near-interfacial V_O defect with one F atom added, a-HfO₂ on a-SiO₂, a-HfO₂ side of interface 1, d = 0.3 Å | DFT-r2SCAN (remark: one site in one model; shallow levels aren't counted; its depth differs with its charge) | stable charge with the Fermi level at the VBM of amorphous HfO2 1 e | stable charge with the Fermi level at the CBM of amorphous HfO2 -1 e
an O vacancy near the interface of amorphous HfO2 on amorphous Al2O3, 1.7 Å into the amorphous HfO2 from interface 2, at a site bonded to 1 Al + 2 Hf | HISS (remark: one site in one model; shallow levels aren't counted; includes a wider rearrangement of the stack; the carrier is trapped on other atoms nearby; a lower structure may be missing) | stable charge with the Fermi level at the VBM of amorphous HfO2 2 e | stable charge with the Fermi level at the CBM of amorphous HfO2 -1 e